DFT-PBE run on TiWO5 in Pmn21, (100) face, film 5.7 angstroms in thickness finished: mean nearest-neighbour distance = 1.782 angstrom, slab thickness between the outermost nuclei = 5.823 angstrom, shortest interatomic contact = 1.695 angstrom
DFT-PBE run on ordered HgS0.5Se0.5 in P3m1, (11-20) face, film 6.5 angstroms in thickness finished: mean nearest-neighbour distance = 2.557 angstrom, slab thickness between the outermost nuclei = 4.737 angstrom, shortest interatomic contact = 2.483 angstrom